compound; space group; case; method; remark; result
tetragonal PuGa6; #125; Al_Ga defect (5-fold site), site fraction 1/24; PBEsol; not the ground state; "lattice constant a 5.847 Å; lattice constant c 7.601 Å; mean distance from the doped site to its 5 nearest neighbours 2.556 Å; change in volume per atom 0.249 %"
tetragonal BaSrMg2Co2Ga4; #123; -; r2SCAN; -; "lattice constant a 4.661 Å; lattice constant c 9.687 Å; density 5.288 g/cm³; mean distance to the nearest neighbour 2.542 Å; mean distance from Ba to its 12 nearest neighbours 3.358 Å"
trigonal SrAl2Ge2O8; #147; S_O defect (2-fold site), site fraction 1/24; r2SCAN; -; "lattice constant a 5.327 Å; lattice constant c 7.846 Å; mean distance from the doped site to its 2 nearest neighbours 2.169 Å; change in volume per atom 1.056 %"
InGaAl2O6; C2/c; -; HSE06; -; "lattice constant a 8.805 Å; lattice constant b 10.15 Å; lattice constant c 5.743 Å; density 4.787 g/cm³; mean distance to the nearest neighbour 1.845 Å; β of the conventional cell 115.3 °"